First-principles data

| Compound | Space group | System | Theory | Ga self-force constant along the softest principal axis [eV/Å²] | on-site force constant of Ga along the intermediate principal axis [eV/Å²] | on-site force constant of Ga along the stiffest direction [eV/Å²] |
|---|---|---|---|---|---|---|
| ZnInGaO4 | R3m | ordered model | PBEsol | 16.3 | 19.0 | 19.0 |